Computed values

amorphous SiO2 with 2.1 OSiMe3 and 2.1 OH per nm², etch step (*O)3Si(OH) + HF(g) + H2O(g) → (*O)3SiF + H2O(g) + H2O(g) (HF replacing OH, with H2O as the proton's relay), at the Si that starts bonded to O at 1.60, O at 1.61, O at 1.62 and O at 1.65 Å, whose 1.62 Å bond breaks, 1.45 nm² cell by r²SCAN+rVV10 (remark: this method missed its lab check on barriers; one patch of a glass that a learned potential made; one site of one small amorphous model) → E_a (from the adsorbed state) 0.71 eV, ΔE_TS vs. isolated reactants -0.50 eV, E(TS) − E(adsorbed products) 0.82 eV, overall energy barrier (largest increase from any state to a subsequent one, including desorption) 1.21 eV
H-Ge(110) surface with each top Ge atom singly terminated, etch step (*Ge)(*GeH)2Ge(CH3) + HF(g) → (*Ge)(*GeH)GeF(CH3) + *GeH2 (HF breaking the Ge-Ge chain bond), 1.36 nm² surface cell by rev-vdW-DF2//r²SCAN+rVV10 (remark: r2SCAN+rVV10 missed its lab check on barriers) → E_a (from the adsorbed state) 1.96 eV, ΔE_TS vs. isolated reactants 1.77 eV, ΔE‡_rev 1.00 eV
Si(100)-(2×1), with one Cl on each dimer atom, etch step Cl(g) → Cl (on the site's own Si), with the surface's Ge-Si parted (the first reaction of Cl• near the Si-Si back bond of (*Ge)(*Si)SiCl2; once the site has reacted with 1 Cl2; Ge in place of one of the site's Si neighbours), 1.18 nm² cell by HSE06-D3(BJ)//r²SCAN+rVV10 (remark: this method missed its lab check on barriers; another bond may react more easily; includes the strain of a crowded layer; its electronic state is in doubt; semilocal DFT tends to lower or remove radicals' barriers) → E_a (from the adsorbed state) 0.15 eV, ΔE‡_rev 2.41 eV
Si0.5Ge0.5(100)(2×1) with two Cl per dimer (one on each atom), etch step (*Ge)GeCl3 + H(g) → *Ge• + GeHCl3(g) (H• breaking the last Ge-Ge back bond; once the site has reacted with 2 Cl2), at a site with one Ge that starts bonded to Cl at 2.17, Cl at 2.17, Cl at 2.19 and Ge at 2.57 Å, whose 2.57 Å bond breaks, 1.22 nm² cell by rev-vdW-DF2//r²SCAN+rVV10 (remark: r2SCAN+rVV10 missed its lab check on barriers; a lower path may exist; includes the strain of a crowded layer; one random arrangement of the alloy; semilocal DFT tends to lower or remove radicals' barriers) → E_a (from the adsorbed state) 0.17 eV, ΔE_TS vs. isolated reactants 0.11 eV, overall energy barrier (largest increase from any state to a subsequent one, including desorption) 0.35 eV
bare InP(110), etch step (*Cl)(*PCl)InCl2 → the surface without it + InCl3(g) (InCl3 leaving; once the site has reacted with 3 Cl2), 1.47 nm² cell by RPBE//r²SCAN+rVV10 (remark: not checked against measurements; a lower path may exist; it's only for a move to another site; the saddle may be that of another motion) → reaction barrier 0.76 eV, reverse reaction barrier with the products still adsorbed 0.76 eV, overall barrier including desorption (largest rise from any state to a later one) 0.76 eV
β-Si3N4(0001) with a mixed termination of 6.0 OH nm⁻² and 6.0 NH nm⁻², etch step (*N)2SiF2 + HF(g) → (*N)SiF3 + *NH (HF breaking the Si-N back bond; once the site has reacted with 1 HF; the site also has a dative bond to *NH2), 1.50 nm² surface cell by r²SCAN+rVV10 (remark: this method missed its lab check on barriers; the saddle covers only part of the step; the surface is metastable, as it has a lower form) → E_a (from the adsorbed state) 0.73 eV, ΔE_TS vs. isolated reactants -0.02 eV, ΔE‡_rev 1.04 eV
TiO2 (amorphous), reaction Ti-O + H2S → Ti-SH + H-O of one molecule with one Ti-O bond, one representative bond, d(Ti–O) = 2.17 Å, forming ∠Ti–O–Ti = 102° and 112°, attacked Ti bound to 6 O, leaving O to 3 Ti by PBE0-D3(BJ) on r²SCAN+rVV10 geometries (remark: barely checked against measurements; a learned potential made the glass; other bonds change too; probably about 0.2 eV too low, to judge by coupled cluster on molecules; the search is unsure in glasses with a metal; next to no barrier is left with zero-point energy; the attacked bond doesn't fully break) → E_a (from the molecule's lowest state next to the bond) 0.18 eV
clean Si0.75Ge0.25(001)-2×1, strained to the lattice of Si (−1.0%), reaction Pb (adatom) + Si (top layer) → Pb (top layer) + Si (adatom) (an adatom's exchange into the top layer), 2.36 nm² cell by HSE06-D3(BJ)//r²SCAN+rVV10 (remark: not checked against measurements; a structure isn't fully relaxed; one random arrangement of the alloy) → energy barrier 1.50 eV, backward reaction barrier 1.11 eV